Computed values

According to r2SCAN with spin–orbit coupling, NbRh (P2/m, monoclinic) (remark: not checked against measurements; the lattice has imaginary phonons at 295 K in one or more functionals) has a G/A (ballistic) across (111) of 1.02 ×10¹⁵ S/m² and an average Sharvin conductance per unit area over all plane orientations of 0.951 ×10¹⁵ S/m².

At the r2SCAN with spin–orbit coupling level, Mo5Ge3C (P63/mcm, hexagonal) (r2SCAN structure) shows a G/A (ballistic) across (0001) of 0.667 ×10¹⁵ S/m², a G/A (ballistic) across (10-10) of 0.364 ×10¹⁵ S/m², a G/A (ballistic) across (11-20) of 0.369 ×10¹⁵ S/m² and a G/A (ballistic) across (10-11) of 0.566 ×10¹⁵ S/m².